First-principles data

When gaseous ICN⁻ (doublet, anion of: cyanogen iodide) is calculated with ωB97X-D3(BJ), the harmonic normal-mode frequency no. 1 of 4 counted from the lowest is 77 cm⁻¹, the harmonic normal-mode frequency no. 2 of 4 counted from the lowest is 78 cm⁻¹, the harmonic normal-mode frequency no. 3 of 4 counted from the lowest is 204 cm⁻¹ and the harmonic normal-mode frequency no. 4 of 4 counted from the lowest is 2222 cm⁻¹.
We ran r²SCAN+rVV10 on the band of the antisymmetric C-H stretch of CH3 bonded to Si (6 modes per cell) at the reacting site after the step O-H* + SiMe3(NMe2) → O-SiMe3* + HNMe2 on hydroxylated monoclinic ZrO2(-111), with 4.5 bridging OH per nm² (1.3 nm² cell) (remark: such values missed their lab check in r2SCAN+rVV10; the product may have lower forms) and found that its harmonic vibrational frequency (intensity-weighted average) is 3089 cm⁻¹, its anharmonic wavenumber estimated from a Morse potential is 2961 cm⁻¹ and its vibrational wavenumber in the harmonic approximation with hydrogen exchanged for deuterium is 2284 cm⁻¹.